Crystal; Space group; Theory; Bulk modulus [GPa]; measured
rhombohedral Zn5STe4; R3m, No. 160; PET-MAD-S 1.6 (machine-learned potential); 51; -
monoclinic In2AgZn; Pm, No. 6; r²SCAN; 57; -
trigonal SrAg2Se2; P-3m1, No. 164; vdW-DF2; 41; -
rhombohedral RbCrS2; R3m, No. 160; GGA-PBEsol; 60; -
orthorhombic InZnRhO4; Imma, No. 74; MACE-MPA-0 (machine-learned potential); 147; -
monoclinic AlIn3PAsSb2; Cm, No. 8; MACE-MPA-0 (machine-learned potential); 48; -
monoclinic Hg2Zn2STe2Se; Pm, No. 6; GGA-PBEsol; 51; -
tetragonal ZrNiCuSi2; I-4m2, No. 119; GGA-PBEsol; 174; -
cubic ScNi4Cu; F-43m, No. 216; MACE-MPA-0 (machine-learned potential); 154; -
rhombohedral Mg2Cd3SeTe4; R3m, No. 160; PET-MAD-S 1.6 (machine-learned potential); 38; -
monoclinic SnSi3Ge3C; Cm, No. 8; PET-OMAD-S (machine-learned potential); 86; -
tetragonal Ti2CuB2; P4/mbm, No. 127; SevenNet-0 (machine-learned potential); 191; -
orthorhombic Cd2Zn2S3Se; Amm2, No. 38; PET-MAD-S 1.6 (machine-learned potential); 63; -
cubic Ir7Sn; Fm-3m, No. 225; GGA-PBEsol; 337; -
monoclinic MgSiO3; C2/m, No. 12; PET-MAD-S 1.6 (machine-learned potential); 137; MgSiO3 (GdFeO3-type perovskite, Pnma): bulk modulus = 254 GPa (isothermal, from high-pressure compression)
rhombohedral LiGeNO; R3m, No. 160; GGA-PBEsol; 105; -
Al2AsSbO8; Cmmm; MACE-MPA-0 (machine-learned potential); 196; -
YClBr2; C2/m; LDA; 11; -
rhombohedral PbB2ZrS6; R-3, No. 148; SevenNet-l3i5 (machine-learned potential); 43; -
cubic LiScC; F-43m, No. 216; PET-OMat-S (machine-learned potential); 115; -
monoclinic CoIr3Ni; Cm, No. 8; GGA-PBEsol; 315; -
tetragonal Y2Zr4Pt5Rh; I4/mmm, No. 139; GGA-PBEsol; 140; -
cubic LaPdSb; F-43m, No. 216; PET-OMAD-S (machine-learned potential); 86; -
rhombohedral Pb4SnSe3Te2; R3m, No. 160; GFN1-xTB (tight binding); 97; -